[HISS + one-dimensional multiphonon theory with HSE06 coupling] wurtzite ZnO (P63mc), N on O's site next to a vacancy of Zn, net spin 2 μB at charge -1 and 1 μB at charge -2 (remark: one charge is never the lowest (negative U); from an extrapolated curve; other routes probably dominate; depends on where the coupling is taken; such values missed their lab check badly, and real capture can be far faster): hole-capture cross section of the -2 charge state at 300 K, direct multiphonon process = 9.5e-19 cm²
[vdW-DF2] acetic acid adsorbed on Pt(111), with a quarter layer of O in fcc hollows (2×2), coverage 0.94 per nm², reacted: split into C2H3O (on O and Pt) and OH (on Pt), 1 C-O bond opened (remark: not checked against measurements; other products may be lower): reaction energy for chemisorption from the gas, with reaction at the surface (negative = exothermic) = -0.42 eV
[ωB97M-V//r²SCAN+rVV10] ZnEt2 adsorbed on GaN(10-10), with one F on each top Ga and one H on each top N, molecular adsorption, coverage 1.01 nm⁻² (remark: not checked against measurements): ΔE_ads (negative means binding) = -0.91 eV
[r²SCAN+rVV10] a 6-atom W cluster on bare NiAl(110), lowest form found, unreacted with the surface (remark: this method missed its lab check; a larger cell may hold a lower, longer shape): energy gain per atom on clustering of isolated adatoms (positive if clustering is favorable) = 1.87 eV, E_f/atom, referenced to the bulk metal = 2.27 eV, Eb/n relative to isolated gas-phase atoms (positive = bound) = 6.08 eV, energy to split into supported clusters of 4 and 2 atoms = 2.54 eV, energy to split into supported clusters of 3 and 3 atoms = 2.47 eV